Ba/Nb co-substituted Pca2₁ ZrO2 (Ba on 6.25% of cation sites, Nb on 12.5% of cation sites), stress-free, one quasi-random Zr26Nb4Ba2O64 cell, single domain, axis 1 the long one and 3 along the polarization as counted from fluorite | GGA-PBEsol (remark: not checked against measurements) | elastic modulus C11 292 GPa | elastic modulus C22 312 GPa | elastic modulus C33 303 GPa | elastic modulus C23 105 GPa | elastic modulus C13 88 GPa | elastic modulus C12 115 GPa